Simulation summary

WC run on Ca2Ag3 in Immm finished: density of states within about 0.2 eV of the Fermi energy = 0.460 states/eV per atom
r2SCAN run on NbMoSi4 in C2/m, at 4.5 GPa finished: density of states within about 0.2 eV of the Fermi energy = 0.260 states/eV per atom
LDA run on PdRbH3 in P6_3/mmc finished: density of states within about 0.2 eV of the Fermi energy = 0.103 states/eV per atom
LDA (VWN) run on antiperovskite MgCo3C finished: density of states within about 0.2 eV of the Fermi energy = 0.866 states/eV per atom, spin polarization around the Fermi energy = -37.18 %, maximum site-projected spin moment = 0.334 Bohr magnetons